Calculated properties

- gas-phase reaction Te(OtBu)2 → Te(OH)(OtBu) + Me2C=CH2: PBE0-D3(BJ) magnitude of the imaginary vibrational frequency at the first-order saddle point 1309 1/cm, C···H separation in the TS structure for the bond undergoing scission 1.277 angstrom, O···C separation in the TS structure for the bond undergoing scission 2.196 angstrom, length of the incipient O-H bond at the first-order saddle point 1.360 angstrom
- hydroxylated anatase TiO₂(001) at a terminal OH coverage of 4.7 nm⁻², surface O atom (bonded to H and Ti, and to Ti of the adsorbate; 0.3 Å above the adsorbate-free surface's top heavy atom) beside the adsorbed product of the step O-H* + O-Ti(NMe2)3* → (O)2Ti(NMe2)2* + HNMe2 (earlier: Ti(NMe2)4 binds at O-H and loses NMe2 as HNMe2), coverage 0.78 per nm²: r2SCAN+rVV10 (remark: the real surface's full reconstruction is left out; the product may have lower forms) d(O–H) 0.96 angstrom, d(O–Ti) 1.98 angstrom, surface–adsorbate O–Ti bond length 2.07 angstrom
- TiN (100), bare, reaction APTES → Si(OEt)2(C3H8N)* + OEt* (APTES = (3-aminopropyl)triethoxysilane), 1.16 nm² cell: optB88-vdW//r2SCAN+rVV10 (remark: r2SCAN+rVV10 missed its lab check on barriers; crowded by its periodic images) reaction barrier from the adsorbed state 0.74 eV, E_TS relative to the separated reactants -2.06 eV
- Al-terminated γ-TiAl(110) with one Al atom replaced by Ag at a depth of 2.7 Å, indices of the four-atom cell: BEEF-vdW on rescaled rev-vdW-DF2 geometries (remark: the same calculation in rev-vdW-DF2 missed its lab check on pure metals) E_f(Ag_Al) with respect to solid Ag and Al 1.03 eV, segregation energy E_seg with respect to the same type of site at a depth of 5.5 Å (negative if this site is favoured) -0.08 eV
- a Ge dangling bond (backed by two Si and one Ge) with added H near the interface of SiO2 on relaxed Si0.25Ge0.75(001), 1.4 Å into the Si0.25Ge0.75 from interface 1: HSE06 (remark: one site in one model; shallow levels aren't counted; a lower structure may be missing) stable charge from the valence band maximum to the conduction band minimum of Si₀.₂₅Ge₀.₇₅ 0.00 e
- 2-atom tungsten cluster on the α-cristobalite SiO₂(101) surface functionalized with 4.9 Si-CH₃ groups/nm², lowest form found, unreacted with the surface: HSE06+D3(BJ)//r2SCAN+rVV10 (remark: the same calculation in r2SCAN+rVV10 missed its lab check; rests on an intact structure that is metastable against reacting with the surface) per-atom dissociation energy of the supported cluster into isolated adatoms 1.72 eV, E_detach (one atom to an isolated adatom) 3.44 eV
- the (118)[1-10] symmetric tilt grain boundary in C11b WSi2: r2SCAN radius of the largest interstitial hole, to the nearest nucleus 2.13 angstrom
- a-Al₂O₃ on a-InGaZnO₄, O atom (bonded to 3 Al at 1.79 to 1.82 Å; 4.4 Å from the defect's centre; 0.8 Å into the amorphous Al2O3 from the interface) at an O vacancy (charge 0; 5.1 Å into the amorphous Al2O3 from the interface) in a stack: PBEsol ΔSCF on HSE06 geometries (remark: atoms' shifts narrowly missed their lab check; one small model of the interface; the band offset between the layers probably has the wrong sign) O 1s BE shift (reference: mean peak position inside the amorphous InGaZnO₄, defect absent) 0.61 eV, O 1s initial-state shift with respect to the average binding energy in the interior of the amorphous InGaZnO₄ without the defect -0.64 eV, core-hole relaxation contribution to the O 1s chemical shift vs. the defect-free a-InGaZnO₄ interior average 1.25 eV
- amorphous In-Zn oxide (In:Zn = 1:3), Zn atom (bonded to 4 O; 2.14 Å from the defect) at interstitial H (charge +1; as a hydroxyl; nearest metals Zn at 2.1 Å, Zn at 2.4 Å, In at 2.6 Å, In at 2.7 Å and Zn at 2.7 Å): r2SCAN (remark: such values missed their lab check; a learned potential made the glass; includes a lasting rearrangement of the glass) electric quadrupole interaction constant C_Q(⁶⁷Zn) -27.1 MHz, electric field gradient asymmetry parameter 0.60
- the aqueous cleavage of the Si-Br bond of SiH2(SiH3)-Br (a cluster model of silicon after a halogen's etch) by water (helped by HF), 3 further explicit waters, etchant at 1 mol/L, associative path: ωB97M-V/SMD//B3LYP-D4 (remark: this method missed its lab check; rough, as its top isn't a saddle) ΔG‡ at 25 °C (maximum rise in G from the reactants or any prior on- or off-path minimum) 45.6 kJ mol⁻¹, log10(k_Eyring/s⁻¹) per bond at 25 °C with 1 mol/L etchant 4.8, Eyring log(k_2/M⁻¹ s⁻¹) per bond at 25 °C and infinite dilution 7.2
- fragmentation of surface-bound SiH₃SiH₂SiH₂ into SiH₃SiH₂ and SiH₂ adsorbates on ZrSi₂(021) (Si as the terminating layer, unit cell edges c < a < b): rev-vdW-DF2 (remark: this method missed its lab check) transition-state energy relative to the adsorbed reactant 0.55 eV
- the gas-phase dissociative electron attachment e⁻ + GeH3(OH) → GeH2(OH) + H⁻: B2GP-PLYP-D3(BJ)//ωB97X-D3(BJ) (remark: not checked against measurements) reaction threshold energy from thermochemistry at 0 K 2.95 eV
- SiMe3(NHSiMe3) adsorbed on amorphous Si2N2O with 1.7 NH2, 3.4 OH and 3.4 NH per nm², coverage 0.85 per nm², intact: r2SCAN+rVV10 (remark: one small patch, and a learned potential made the glass; the surface is metastable, as it has a lower form) Bader charge on the adsorbate (net, positive for electron loss) 0.03 e, change in vacuum level on adsorption -0.08 eV
- gaseous RuO3, 10 Pa in 100 Pa of N2: unimolecular rate theory on ωB97M(2)//PBE0-D3(BJ) (remark: the same calculation in ωB97M-V missed its lab check on main-group rates; the fastest channel needs a change of spin, so may be far slower) decadic logarithm of the maximum total rate coefficient for single-step unimolecular decomposition in s⁻¹ at 100 °C -48.6, decadic logarithm of the maximum total rate coefficient for single-step unimolecular decomposition in s⁻¹ at 200 °C -35.7, decadic logarithm of the maximum total rate coefficient for single-step unimolecular decomposition in s⁻¹ at 300 °C -27.3, decadic logarithm of the maximum total rate coefficient for single-step unimolecular decomposition in s⁻¹ at 400 °C -21.5
- H interstitial in amorphous In-Ga-Zn-O (In:Ga:Zn = 1:3:6), mean over samples, Fermi level at the conduction band minimum, against ½H2: HISS (remark: a learned potential made the glass; not checked against measurements) site-minimum formation energy, charge +1 -0.52 eV, formation energy at the energetically preferred site for net charge -1, taking only the hydride form for the -1 state -0.24 eV
- a-Ga-Zn-O (cation ratio Ga:Zn = 1:2), O atom (bonded to 2 Ga and 2 Zn; 3.41 Å from the defect) at an O vacancy (charge +2; the missing O was bonded to 1 Ga and 2 Zn; nearest metals Zn at 2.5 Å, Zn at 2.5 Å, Ga at 2.9 Å, Ga at 3.1 Å and Ga at 3.4 Å): HSE06 on r2SCAN geometries (remark: such values missed their lab check; a learned potential made the glass; includes a lasting rearrangement of the glass) ¹⁷O quadrupolar coupling constant C_Q 4.69 MHz